compound & symmetry & case & method & remark & density of states within about 0.4 eV of the Fermi level [states/eV per atom] \\
\hline
Al4Zr3C6 & R-3m & P substituting for C (next to 6 Zr), 4.17% P & r2SCAN & - & 0.131 \\
trigonal C$_{5}$MoSi$_{4}$ & P3m1 & - & MS2 & doubtful: the average over energy may be far from the value at the Fermi level itself, and can even change the other way & 0.204 \\
HfZr & P-6m2 & Sc substituting for Zr, 1 in 18 & PBE & doubtful: the average over energy may be far from the value at the Fermi level itself, and can even change the other way & 0.990 \\
trigonal Pt$_{2}$SSe$_{7}$Sn$_{2}$ & P3m1 & - & PBE+D3(BJ) & - & 0.173 \\